First-principles data

| Crystal | Symmetry | System | Functional | Remark | Result |
|---|---|---|---|---|---|
| SiC | No. 216 | tensile loading in the [100] direction, uniaxial stress state | DFT (r2SCAN) | - | distance between the Si-C neighbours that the load stretches most (at 0% tensile strain) 1.886 Å; distance between the Si-C neighbours that the load stretches most (at 1% tensile strain) 1.889 Å; distance between the Si-C neighbours that the load stretches most (at 2.5% tensile strain) 1.895 Å; distance between the Si-C neighbours that the load stretches most (at 5% tensile strain) 1.905 Å; distance between the Si-C neighbours that the load stretches most (at 7.5% tensile strain) 1.916 Å; distance between the Si-C neighbours that the load stretches most (at 10% tensile strain) 1.929 Å |
| Si | No. 227 | ordered substitutional alloy with C occupying 1/16 of the Si sites, neutral Si₁₅C supercell, space group F-43m, uniaxial tension along [111], all other stress components relaxed | DFT (r2SCAN) | the structure may change to another form before the highest stress | distance between the Si-C neighbours that the load stretches most (at 20% tensile strain) 3.925 Å; distance between the Si-C neighbours that the load stretches most (at 22.5% tensile strain) 4.091 Å; distance between the Si-C neighbours that the load stretches most (at 25% tensile strain) 4.248 Å |